DFT results

Task: estimate the PBE0-D3(BJ)//ωB97X-D3(BJ) result for the gas-phase dissociative electron attachment e⁻ + AsH2(iPr) → AsH2 + iPr⁻ (remark: not checked against measurements).
Answer: thermochemical threshold energy at 0 K 2.77 eV

Q: What does B2GP-PLYP-D3(BJ)//ωB97X-D3(BJ) give for the gas-phase dissociative ionization e⁻ + Si(OH) → Si⁺ + OH + 2 e⁻ (remark: not checked against measurements)?
A: The thermochemical threshold energy at 0 K is 13.02 eV.

Task: estimate the r²SCAN-D4//ωB97X-D3(BJ) result for the gas-phase dissociative electron attachment e⁻ + MnCl(CO)2 → Mn(CO)2 + Cl⁻ (remark: not checked against measurements).
Answer: thermochemical threshold energy at 0 K 0.23 eV

Task: estimate the ωB97M-V//ωB97X-D3(BJ) result for the gas-phase dissociative ionization e⁻ + MoMe2 → MoMe⁺ + CH3 + 2 e⁻ (remark: not checked against measurements).
Answer: thermochemical threshold energy at 0 K 9.51 eV

Task: estimate the PBE0-D3(BJ)//ωB97X-D3(BJ) result for the gas-phase dissociative ionization e⁻ + TeMe(SiH3) → Te(SiH3) + CH3⁺ + 2 e⁻ (remark: not checked against measurements).
Answer: thermochemical threshold energy at 0 K 12.18 eV

Task: estimate the PBE0-D3(BJ)//ωB97X-D3(BJ) result for the gas-phase dissociative electron attachment e⁻ + Hthd → (CH3)3CC(O)CHC(OH)C(CH2)(CH3)2 + H⁻ (parent molecule: 2,2,6,6-tetramethyl-3,5-heptanedione (enol)) (remark: not checked against measurements).
Answer: thermochemical threshold energy at 0 K 3.60 eV

Task: estimate the CCSD(T)//ωB97X-D3(BJ) result for the electron-induced dipolar dissociation of gaseous ScI<sub>2</sub>(OH) into I⁻ and ScI(OH)⁺ (remark: not checked against measurements).
Answer: thermochemical threshold energy at 0 K 7.38 eV

Task: estimate the CCSD(T)//ωB97X-D3(BJ) result for the electron-attachment-induced cleavage of vapor-phase NbOF<sub>2</sub> into neutral NbOF and the atomic fluorine anion (remark: not checked against measurements; some of this molecule's thresholds have a large triples correction).
Answer: thermochemical threshold energy at 0 K 3.09 eV

Task: estimate the CCSD(T)//ωB97X-D3(BJ) result for the gas-phase dissociative electron attachment e⁻ + B(allyl)Me2 → B(allyl)Me + CH3⁻ (remark: not checked against measurements).
Answer: thermochemical threshold energy at 0 K 3.66 eV

Task: estimate the PBE0-D3(BJ)//ωB97X-D3(BJ) result for the gas-phase ion-pair formation e⁻ + GaMe2(AsH3) → GaMe(AsH3)⁺ + CH3⁻ + e⁻ (remark: not checked against measurements).
Answer: thermochemical threshold energy at 0 K 8.56 eV

Q: What does r²SCAN-D4//ωB97X-D3(BJ) give for the gas-phase dissociative electron attachment e⁻ + In(MeCp)Me2 → InMe2⁻ + MeCp (remark: not checked against measurements)?
A: The thermochemical threshold energy at 0 K is 1.16 eV.

Task: estimate the r²SCAN-D4//ωB97X-D3(BJ) result for the gas-phase ion-pair formation e⁻ + Zr(vinyl)4 → Zr(vinyl)3⁺ (rearranged) + C2H3⁻ + e⁻ (remark: not checked against measurements).
Answer: thermochemical threshold energy at 0 K 8.09 eV

Task: estimate the CCSD(T)//ωB97X-D3(BJ) result for the gas-phase dissociative electron attachment e⁻ + AlH2(NCO) → AlH2 + NCO⁻ (remark: not checked against measurements).
Answer: thermochemical threshold energy at 0 K 1.78 eV

Q: What does B2GP-PLYP-D3(BJ)//ωB97X-D3(BJ) give for the electron-attachment-induced cleavage of vapor-phase SnH<sub>3</sub>Br into neutral SnH<sub>3</sub> and the atomic bromine anion (remark: not checked against measurements)?
A: The thermochemical threshold energy at 0 K is 0.17 eV.

Task: estimate the CCSD(T)//ωB97X-D3(BJ) result for the gas-phase dissociative ionization e⁻ + MgH(OiPr) → Mg(OiPr) + H⁺ + 2 e⁻ (remark: not checked against measurements).
Answer: thermochemical threshold energy at 0 K 16.56 eV

Task: estimate the CCSD(T)//ωB97X-D3(BJ) result for the gas-phase dissociative ionization e⁻ + SiH3CH2SiH2Me → SiH3CH2SiH2⁺ (rearranged) + CH3 + 2 e⁻ (parent molecule: 1,3-disilabutane) (remark: not checked against measurements).
Answer: thermochemical threshold energy at 0 K 10.43 eV